| Crystal | Symmetry | Case | Functional | Length of the most stretched W–W bond at 0% tensile strain [angstrom] | Length of the most stretched W–W bond at 1% tensile strain [angstrom] | Length of the most stretched W–W bond at 2.5% tensile strain [angstrom] | Length of the most stretched W–W bond at 5% tensile strain [angstrom] | Length of the most stretched W–W bond at 7.5% tensile strain [angstrom] | Length of the most stretched W–W bond at 10% tensile strain [angstrom] |
|---|---|---|---|---|---|---|---|---|---|
| W (tungsten) | Im-3m | ordered Pd-for-W substitution (1 per 16 W sites), neutral W15Pd supercell, space group Pm-3m, uniaxial tension along [100], transverse stresses relaxed | r²SCAN | 3.190 | 3.225 | 3.278 | 3.366 | 3.459 | 3.560 |